Calculated properties

Compound	Case	Method	Remark	Result
Si–H bond cleavage in Si(SiH₃)₃-H (Si cluster model) by H2O in aqueous solution	associative route in pure H₂O, 4 explicit waters in addition to the reactants	ωB97M-V/C-PCM//B3LYP-D4	this method missed its lab check	ΔG‡ at 25 °C (maximum rise in G from the reactants or any prior minimum) 141.4 kJ mol⁻¹; log10 of the Eyring rate constant per bond (s⁻¹) in pure water at 25 °C -12.0
wet-etch step in which aqueous F⁻ breaks the Si-O bond of the SiO₂ cluster model Si(OSiH₃)F₂-OSiH₃	microsolvated by 4 extra waters, 1 mol/L etchant, associative route, not the most favorable path found	LC-ωPBE-D3(BJ)/SMD//B3LYP-D4	this method missed its lab check	ΔG‡ at 25 °C (maximum rise in G from the reactants or any prior minimum) 46.3 kJ mol⁻¹